Simulation summary

## monoclinic MgZnGa4O8 (space group C2/m), neutral Mg antisite on the Ga site (Mg_Ga) (4-fold site), periodic cell with 28 atoms
r2SCAN+D3(BJ)-ATM results
calculated widest gap near the Fermi level: 2.512 eV
calculated gap between filled and empty levels: 0.000 eV
experimental value: undoped Zn0.5Mg0.5Ga2O4 (alloy, spinel, Fd-3m): optical gap = 4.75 eV (single crystal, pseudo-direct, optical absorption)

## rhombohedral Na2SrSnI6 (space group R3), substitutional Hg impurity at the Na site (Hg_Na) (site 2 of 2), sublattice concentration 1/6
DFT (PBEsol) results
remark: doubtful: the moment doesn't fit the electron count, so bands are partly filled on this k-mesh
net spin moment of the cell: 0.777 μB
largest spin moment on one atom: 0.283 μB

## LaCu2GeSi (space group I4mm), Bi substituting for Si, 1 in 5
HSE06 hybrid DFT results
density of states within about 0.4 eV of the Fermi level: 0.196 states/eV per atom

## SrCuO2 (space group Cmcm), Y substituting for Sr, 1 in 8
DFT (PBEsol) results
density of states within about 0.4 eV of the Fermi level: 0.224 states/eV per atom

## Sc2PAs (space group R-3m), (11-20) surface, 9.4 Å film
DFT (PBEsol) results
density of states within about 0.2 eV of the Fermi level: 0.335 states/eV per atom

## WMo4S4Se6, two-dimensional (2D) nanosheet
GFN1-xTB (tight binding) results
calculated widest gap near the Fermi level: 1.438 eV
calculated gap between filled and empty levels: 1.438 eV

## Sr3ScIn12 (space group P4/mmm), neutral In vacancy (site 5 of 5), 32-atom cell
r2SCAN meta-GGA results
mean outward shift of the defect site's first shell of neighbours: -0.058 Å
largest shift of a host atom: 0.265 Å

## tetragonal Sn4BiTe5 (space group I4/m), (110) facet, thickness t = 21.1 Å
optB86b-vdW results
remark: doubtful: it includes the strain energy of another functional's geometry
surface energy: 0.43 J/m2

## Ru3Al2B2 (space group Cmmm), Si substituting for Al, 1 in 10
MS-B86bl results
density of states within about 0.4 eV of the Fermi level: 0.389 states/eV per atom

## tetragonal Rh5InAl4 (space group P4/mmm), (101) facet, thickness t = 8.7 Å
vdW-DF3-opt2 results
remark: doubtful: it includes the strain energy of another functional's geometry
surface energy: 2.54 J/m2

## trigonal Ti3SiO8 (space group P3m1)
vdW-DF-C09 results
remark: doubtful: it includes the strain energy of another functional's geometry
energy of formation: -3.00 eV/atom

## hexagonal RbScTe2 (space group P63/mmc), (11-20) facet, thickness t = 4.3 Å
HSE06 hybrid DFT results
electron affinity: 2.65 eV